Relaxed structures from a DFT study of CHCH2NH2 adsorbed on Co/Si-terminated CoSi2(110)

They can include metastable forms and reference structures, such as a clean host or a free molecule. Learned potentials proposed many of the starting structures, and made any amorphous part.

A slab (C2Co30H5NSi60), relaxed in rev-vdW-DF2 with the first 54 atoms held:
98
Lattice="11.3475 0 0 -3.7825 10.6985 0 0 0 25" pbc="T T F"
Co 0 0 6
Si 6.935 0.446 6
Si 9.456 1.337 6
Co 5.043 1.783 6
Si 0.63 2.229 6
Si 3.152 3.12 6
Co -1.261 3.566 6
Si 5.674 4.012 6
Si 8.195 4.904 6
Co 3.783 5.349 6
Si -0.63 5.795 6
Si 1.891 6.687 6
Co -2.522 7.132 6
Si 4.413 7.578 6
Si 6.935 8.47 6
Co 2.522 8.915 6
Si -1.891 9.361 6
Si 0.63 10.253 6
Si 1.261 0.446 7.891
Co 8.195 0.892 7.891
Si 3.783 1.337 7.891
Si 6.304 2.229 7.891
Co 1.891 2.675 7.891
Si 8.826 3.12 7.891
Si 0 4.012 7.891
Co 6.935 4.458 7.891
Si 2.522 4.904 7.891
Si 5.043 5.795 7.891
Co 0.63 6.241 7.891
Si 7.565 6.687 7.891
Si -1.261 7.578 7.891
Co 5.674 8.024 7.891
Si 1.261 8.47 7.891
Si 3.782 9.361 7.891
Co -0.63 9.807 7.891
Si 6.304 10.253 7.891
Co 0 0 9.783
Si 6.935 0.446 9.783
Si 9.456 1.337 9.783
Co 5.043 1.783 9.783
Si 0.63 2.229 9.783
Si 3.152 3.12 9.783
Co -1.261 3.566 9.783
Si 5.674 4.012 9.783
Si 8.195 4.904 9.783
Co 3.783 5.349 9.783
Si -0.63 5.795 9.783
Si 1.891 6.687 9.783
Co -2.522 7.132 9.783
Si 4.413 7.578 9.783
Si 6.935 8.47 9.783
Co 2.522 8.915 9.783
Si -1.891 9.361 9.783
Si 0.63 10.253 9.783
Co 1.852 2.695 11.639
Co 6.941 4.453 11.599
Co 5.676 8.009 11.632
Si 1.285 0.457 11.653
Co 8.195 0.892 11.651
Si 3.768 1.363 11.677
Si 6.302 2.233 11.716
Si 2.538 4.908 11.698
Si 5.038 5.783 11.698
Co 0.631 6.226 11.652
Si 7.578 6.688 11.685
Si -1.258 7.569 11.687
Si 1.277 8.458 11.683
Si 3.789 9.37 11.706
Co -0.602 9.809 11.67
Si 6.312 10.23 11.685
Si 8.844 3.13 11.751
Si -0.063 4.003 11.763
Si 9.533 1.299 13.46
Co 4.982 1.85 13.541
Si 3.086 3.134 13.543
Si 8.099 4.931 13.506
Si 1.909 6.684 13.533
Si 4.434 7.59 13.539
Si 6.956 8.472 13.515
Co 2.519 8.902 13.536
Si -1.885 9.314 13.516
Si 0.708 10.305 13.534
Co -3.694 10.693 13.499
Si 6.94 0.511 13.629
Si 0.641 2.24 13.576
Si 5.726 4.059 13.556
Co 3.79 5.339 13.577
Si -0.594 5.806 13.551
Co -2.503 7.103 13.565
Co 10.029 3.6 13.723
C 8.324 1.008 14.925
H 8.61 0.107 15.491
H 7.394 2.892 15.497
N 9.471 3.1 15.668
C 8.233 2.247 15.805
H 10.268 2.615 16.098
H 9.344 3.972 16.196
H 8.083 1.979 16.864

A slab (C2Co30H5NSi60), relaxed in rev-vdW-DF2 with the first 54 atoms held:
98
Lattice="11.3475 0 0 -3.7825 10.6985 0 0 0 25" pbc="T T F"
Co 0 0 6
Si 6.935 0.446 6
Si 9.456 1.337 6
Co 5.043 1.783 6
Si 0.63 2.229 6
Si 3.152 3.12 6
Co -1.261 3.566 6
Si 5.674 4.012 6
Si 8.195 4.904 6
Co 3.783 5.349 6
Si -0.63 5.795 6
Si 1.891 6.687 6
Co -2.522 7.132 6
Si 4.413 7.578 6
Si 6.935 8.47 6
Co 2.522 8.915 6
Si -1.891 9.361 6
Si 0.63 10.253 6
Si 1.261 0.446 7.891
Co 8.195 0.892 7.891
Si 3.783 1.337 7.891
Si 6.304 2.229 7.891
Co 1.891 2.675 7.891
Si 8.826 3.12 7.891
Si 0 4.012 7.891
Co 6.935 4.458 7.891
Si 2.522 4.904 7.891
Si 5.043 5.795 7.891
Co 0.63 6.241 7.891
Si 7.565 6.687 7.891
Si -1.261 7.578 7.891
Co 5.674 8.024 7.891
Si 1.261 8.47 7.891
Si 3.782 9.361 7.891
Co -0.63 9.807 7.891
Si 6.304 10.253 7.891
Co 0 0 9.783
Si 6.935 0.446 9.783
Si 9.456 1.337 9.783
Co 5.043 1.783 9.783
Si 0.63 2.229 9.783
Si 3.152 3.12 9.783
Co -1.261 3.566 9.783
Si 5.674 4.012 9.783
Si 8.195 4.904 9.783
Co 3.783 5.349 9.783
Si -0.63 5.795 9.783
Si 1.891 6.687 9.783
Co -2.522 7.132 9.783
Si 4.413 7.578 9.783
Si 6.935 8.47 9.783
Co 2.522 8.915 9.783
Si -1.891 9.361 9.783
Si 0.63 10.253 9.783
Co 8.178 0.897 11.617
Co 1.9 2.673 11.649
Co 6.934 4.461 11.635
Co 0.64 6.243 11.621
Co 5.666 8.031 11.623
Si 1.243 0.454 11.686
Si 3.806 1.355 11.719
Si 6.274 2.239 11.71
Si 8.834 3.121 11.689
Si -0.006 4.019 11.696
Si 2.537 4.917 11.69
Si 5.031 5.799 11.699
Si 7.565 6.693 11.69
Si -1.264 7.555 11.686
Si 1.314 8.45 11.726
Si 3.755 9.348 11.735
Co -0.618 9.808 11.707
Si 6.295 10.262 11.688
Si 6.985 0.498 13.501
Si 0.622 2.227 13.525
Si 3.145 3.155 13.519
Si 5.688 4.009 13.536
Si 8.17 4.878 13.526
Si 1.853 6.652 13.549
Si -2.003 9.325 13.451
Si 0.638 10.215 13.494
Co 11.312 0.002 13.556
Si 9.417 1.347 13.553
Co -1.262 3.58 13.559
Co 3.784 5.364 13.57
Si -0.579 5.82 13.567
Co 8.821 7.107 13.564
Si 4.462 7.595 13.553
Si 6.894 8.44 13.565
Co 5.019 1.8 13.685
Co 2.536 8.944 13.688
C 4.328 0.404 15.098
H 3.365 0.722 15.512
N 2.132 9.253 15.708
H 1.483 8.498 15.954
C 1.527 10.57 16.134
H 3 9.083 16.227
H 6.153 0.559 16.307
H 1.015 10.428 17.101

A slab (C2Co30H5NSi60), relaxed in rev-vdW-DF2 with the first 54 atoms held:
98
Lattice="11.3475 0 0 -3.7825 10.6985 0 0 0 25" pbc="T T F"
Co 0 0 6
Si 6.935 0.446 6
Si 9.456 1.337 6
Co 5.043 1.783 6
Si 0.63 2.229 6
Si 3.152 3.12 6
Co -1.261 3.566 6
Si 5.674 4.012 6
Si 8.195 4.904 6
Co 3.783 5.349 6
Si -0.63 5.795 6
Si 1.891 6.687 6
Co -2.522 7.132 6
Si 4.413 7.578 6
Si 6.935 8.47 6
Co 2.522 8.915 6
Si -1.891 9.361 6
Si 0.63 10.253 6
Si 1.261 0.446 7.891
Co 8.195 0.892 7.891
Si 3.783 1.337 7.891
Si 6.304 2.229 7.891
Co 1.891 2.675 7.891
Si 8.826 3.12 7.891
Si 0 4.012 7.891
Co 6.935 4.458 7.891
Si 2.522 4.904 7.891
Si 5.043 5.795 7.891
Co 0.63 6.241 7.891
Si 7.565 6.687 7.891
Si -1.261 7.578 7.891
Co 5.674 8.024 7.891
Si 1.261 8.47 7.891
Si 3.782 9.361 7.891
Co -0.63 9.807 7.891
Si 6.304 10.253 7.891
Co 0 0 9.783
Si 6.935 0.446 9.783
Si 9.456 1.337 9.783
Co 5.043 1.783 9.783
Si 0.63 2.229 9.783
Si 3.152 3.12 9.783
Co -1.261 3.566 9.783
Si 5.674 4.012 9.783
Si 8.195 4.904 9.783
Co 3.783 5.349 9.783
Si -0.63 5.795 9.783
Si 1.891 6.687 9.783
Co -2.522 7.132 9.783
Si 4.413 7.578 9.783
Si 6.935 8.47 9.783
Co 2.522 8.915 9.783
Si -1.891 9.361 9.783
Si 0.63 10.253 9.783
Co 1.892 2.67 11.605
Co 6.929 4.452 11.644
Co 0.637 6.224 11.63
Co 8.198 0.884 11.655
Si 3.778 1.331 11.711
Si 6.302 2.216 11.681
Si 8.836 3.112 11.692
Si -0.012 4.003 11.686
Si 2.536 4.902 11.697
Si 5.033 5.811 11.686
Si 7.545 6.68 11.651
Si -1.253 7.554 11.685
Co 5.687 8.052 11.653
Si 1.251 8.467 11.708
Si 3.772 9.364 11.687
Co -0.635 9.803 11.651
Si 1.237 0.446 11.754
Si 6.349 10.281 11.761
Co 5.051 1.831 13.538
Si 0.689 2.316 13.503
Si 5.661 4.035 13.516
Si 8.212 4.855 13.533
Si -0.646 5.783 13.518
Si 1.857 6.692 13.538
Co 8.76 7.071 13.499
Si 4.411 7.587 13.534
Co 2.534 8.919 13.539
Si -1.931 9.28 13.458
Si 6.898 0.45 13.567
Si 9.405 1.313 13.556
Si 3.114 3.126 13.551
Co 10.093 3.526 13.572
Co 3.784 5.367 13.567
Si 6.925 8.47 13.568
Si 0.583 10.281 13.631
Co 0.016 0.065 13.728
C -0.811 9.806 14.926
H 2.52 1.163 15.487
H -0.475 8.925 15.495
N 0.77 0.026 15.671
C 2.27 0.137 15.802
H -3.329 9.847 16.101
H 0.325 0.786 16.2
H 2.559 0.028 16.861
